DFT results

Calculations on the reaction AlH(Cp)* → AlH* + (Cp)* on Al/Co-terminated CoAl(110) with RPBE//rev-vdW-DF2 yield an activation barrier from the adsorbed reactant of 0.63 eV.
With RPBE//rev-vdW-DF2, we obtain for the dissociation of adsorbed MoONCl3 into adsorbed MoONCl2 and Cl on Mo/N-terminated β-Mo2N(001) an activation barrier from the adsorbed reactant of 0.33 eV.